Simulation summary

transition-state theory on optB88-vdW//r2SCAN+rVV10 gives the reaction O-H* + HfCp(NMe2)3 → O-Hf(C5H5)(NMe2)2* + HNMe2 (HfCp(NMe2)3 = (cyclopentadienyl)tris(dimethylamido)hafnium) at a full inhibitor layer of (dimethylamino)trimethylsilane (bound by SiMe3(NMe2) + H* → SiC3H9* + C2H7N; 2.8 per nm²) on amorphous SiO2 with 4.1 OH per nm² (1.45 nm² cell, gas at 10 Pa) (remark: not checked against measurements; from a constrained structure, not a true saddle; one patch of a glass that a learned potential made; the slab has a lower form; with estimated vibrations) an Arrhenius activation energy of the reaction from the adsorbed state at 250 °C of 2.36 eV, a log10 of the rate constant from the adsorbed state in s⁻¹ at 250 °C of -12.5 and a log10 of the reaction probability at 250 °C of -23.7. transition-state theory on optB88-vdW//r2SCAN+rVV10 predicts that the reaction SiH3(nBu) → SiH2(nBu)* + H* (SiH3(nBu) = butylsilane) on clean (100) surface of TiN (1.16 nm² cell, gas at 10 Pa) (remark: r2SCAN+rVV10 missed its lab check on sticking probabilities) has an Arrhenius activation energy of the reaction from the adsorbed state at 250 °C of 0.86 eV, a log10 of the rate constant from the adsorbed state in s⁻¹ at 250 °C of 6.1, a base-10 logarithm of the reverse rate coefficient in s⁻¹ at 250 °C of 9.0 and a log10 of the reaction probability at 250 °C of -4.2. transition-state theory on optB88-vdW//r2SCAN+rVV10 predicts that the reaction [CH3O3S]* + Mo(CO)6 → [CH3O3S]Mo(CO)5* + CO at a full inhibitor layer of methanesulfonic acid (bound by MeSO3H + OH* → CH3SO3* + H2O; 3.6 per nm²), less one molecule per cell, on amorphous Al2O3 with 7.2 OH/nm² (1.11 nm² cell, gas at 10 Pa) (remark: not checked against measurements; one patch of a glass that a learned potential made; the slab has a lower form; with estimated vibrations) has an Arrhenius activation energy of the reaction from the adsorbed state at 250 °C of 1.41 eV, a log10 of the rate constant from the adsorbed state in s⁻¹ at 250 °C of -0.7, a base-10 logarithm of the reverse rate coefficient in s⁻¹ at 250 °C of 8.1 and a log10 of the reaction probability at 250 °C of -10.1. transition-state theory on rev-vdW-DF2//r2SCAN+rVV10 gives the reaction HfCp(OMe)3 → C8H13HfO3* + H* (by C-H scission; HfCp(OMe)3 = (cyclopentadienyl)trimethoxohafnium) at a full inhibitor layer of aniline (bound by aniline → C6H6N* + ½ H2; 1.9 per nm²), less one molecule per cell, on clean ruthenium (0001) surface (1.57 nm² cell, gas at 10 Pa) (remark: not checked against measurements; with estimated vibrations) an Arrhenius activation energy of the reaction from the adsorbed state at 250 °C of 0.33 eV, a log10 of the rate constant from the adsorbed state in s⁻¹ at 250 °C of 9.9, a base-10 logarithm of the reverse rate coefficient in s⁻¹ at 250 °C of 3.3 and a log10 of the reaction probability at 250 °C of -0.1. transition-state theory on rev-vdW-DF2//r2SCAN+rVV10 predicts that the reaction Ta(NtBu)(NMe2)3 → C10H26N4Ta* + H* (by C-H scission; Ta(NtBu)(NMe2)3 = (tert-butylimido)tris(dimethylamido)tantalum) at a full inhibitor layer of butanethiol (bound by BuSH → C4H9* + S* + ½ H2; 2.7 per nm²), less one molecule per cell, on bare W(110) (1.48 nm² cell, gas at 10 Pa) (remark: not checked against measurements; an unconfirmed saddle; the inhibitors move aside, over an unknown barrier; with estimated vibrations) has an Arrhenius activation energy of the reaction from the adsorbed state at 250 °C of 0.66 eV, a log10 of the rate constant from the adsorbed state in s⁻¹ at 250 °C of 6.7, a base-10 logarithm of the reverse rate coefficient in s⁻¹ at 250 °C of -0.6 and a log10 of the reaction probability at 250 °C of -9.2. transition-state theory on optB88-vdW//r2SCAN+rVV10 gives the reaction O-H* + MoCp2H2 → O-MoH(C5H5)2* + H2 (MoCp2H2 = bis(cyclopentadienyl)dihydridomolybdenum) on amorphous TiO2 with 4.1 OH/nm² (1.46 nm² cell, gas at 10 Pa) (remark: r2SCAN+rVV10 missed its lab check on sticking probabilities; one patch of a glass that a learned potential made) an Arrhenius activation energy of the reaction from the adsorbed state at 250 °C of 1.21 eV, a log10 of the rate constant from the adsorbed state in s⁻¹ at 250 °C of 2.1, a base-10 logarithm of the reverse rate coefficient in s⁻¹ at 250 °C of 5.8 and a log10 of the reaction probability at 250 °C of -1.8. transition-state theory on r2SCAN+rVV10 gives the reaction O-H* + HfCp(NMe2)3 → O-Hf(C5H5)(NMe2)2* + HNMe2 (HfCp(NMe2)3 = (cyclopentadienyl)tris(dimethylamido)hafnium) at a full inhibitor layer of butylphosphonic acid (bound by BuPO3H2 + OH* → PC4H10O3* + H2O; 3.3 per nm²), less one molecule per cell, on amorphous HfO2 with 6.7 OH/nm² (1.19 nm² cell, gas at 10 Pa) (remark: not checked against measurements; from a constrained structure, not a true saddle; one patch of a glass that a learned potential made; with estimated vibrations) an Arrhenius activation energy of the reaction from the adsorbed state at 250 °C of 0.07 eV, a log10 of the frequency factor for reaction of the adsorbed molecule in s⁻¹ at 250 °C of 8.1, a log10 of the rate constant from the adsorbed state in s⁻¹ at 250 °C of 7.5 and a log10 of the reaction probability at 250 °C of -1.5. transition-state theory on ωB97M-V//r2SCAN+rVV10 predicts that the reaction C2H3O2* + H2O → AcOH + OH* at a full inhibitor layer of acetic acid (bound by AcOH + OH* → C2H3O2* + H2O; 4.5 per nm²) on hydroxylated m-ZrO2(-111) with 4.5 bridging OH/nm² (1.33 nm² cell, gas at 10 Pa) (remark: r2SCAN+rVV10 missed its lab check on layers' densities and losses; a higher saddle may lie on the way; the saddle may be that of another motion) has an Arrhenius activation energy of the reaction from the adsorbed state at 250 °C of 1.44 eV, a log10 of the rate constant from the adsorbed state in s⁻¹ at 250 °C of -1.1, a base-10 logarithm of the reverse rate coefficient in s⁻¹ at 250 °C of 11.7 and a log10 of the reaction probability at 250 °C of -9.6. transition-state theory on rev-vdW-DF2//r2SCAN+rVV10 predicts that the reaction Si-H* + HfCp2Me2 → Si-Hf(C5H5)2Me* + CH4 (HfCp2Me2 = bis(cyclopentadienyl)dimethylhafnium) on Si(100)-(2×1) with two H per dimer, one on each dimer atom (1.18 nm² cell, gas at 10 Pa) (remark: this method missed its lab check on sticking probabilities) has an Arrhenius activation energy of the reaction from the adsorbed state at 250 °C of 0.89 eV, a log10 of the rate constant from the adsorbed state in s⁻¹ at 250 °C of 2.7, a base-10 logarithm of the reverse rate coefficient in s⁻¹ at 250 °C of -5.3 and a log10 of the reaction probability at 250 °C of -10.9. transition-state theory on optB88-vdW//r2SCAN+rVV10 predicts that the reaction O-H* + MoO2Cl2 → O-MoO2Cl* + HCl at a full inhibitor layer of aniline (bound by aniline + OH* → C6H6N* + H2O; 3.9 per nm²), less one molecule per cell, on amorphous Ta2O5 with 4.7 OH per nm² (1.27 nm² cell, gas at 10 Pa) (remark: not checked against measurements; one patch of a glass that a learned potential made; the slab has a lower form; with estimated vibrations) has an Arrhenius activation energy of the reaction from the adsorbed state at 400 °C of 0.65 eV, a log10 of the rate constant from the adsorbed state in s⁻¹ at 400 °C of 8.3, a base-10 logarithm of the reverse rate coefficient in s⁻¹ at 400 °C of 9.9 and a log10 of the reaction probability at 400 °C of -4.3. transition-state theory on r2SCAN+rVV10 predicts that the reaction SiH2I2 → SiHI2* + H* at a full inhibitor layer of aniline (bound by aniline → C6H6N* + ½ H2; 5.4 per nm²), less one molecule per cell, on bare Cu(111) (1.48 nm² cell, gas at 10 Pa) (remark: not checked against measurements; from a constrained structure, not a true saddle; the top may be a constrained point on the way into the layer; with estimated vibrations) has an Arrhenius activation energy of the reaction from the adsorbed state at 400 °C of 0.50 eV, a log10 of the frequency factor for reaction of the adsorbed molecule in s⁻¹ at 400 °C of 12.2, a log10 of the rate constant from the adsorbed state in s⁻¹ at 400 °C of 8.4, a base-10 logarithm of the reverse rate coefficient in s⁻¹ at 400 °C of 5.1 and a log10 of the reaction probability at 400 °C of -6.8. transition-state theory on rev-vdW-DF2//r2SCAN+rVV10 predicts that the reaction SiH3Me → SiH2Me* + H* (opening one of the surface's Si-Ge bonds; SiH3Me = methylsilane) on H-covered Si0.5Ge0.5(100)-(2×1) in which both atoms of every dimer carry one H each (1.22 nm² cell, gas at 10 Pa) (remark: this method missed its lab check on sticking probabilities; one random arrangement of the alloy; with estimated vibrations) has an Arrhenius activation energy of the reaction from the adsorbed state at 250 °C of 1.80 eV, a log10 of the rate constant from the adsorbed state in s⁻¹ at 250 °C of -4.4, a base-10 logarithm of the reverse rate coefficient in s⁻¹ at 250 °C of -4.7 and a log10 of the reaction probability at 250 °C of -17.9.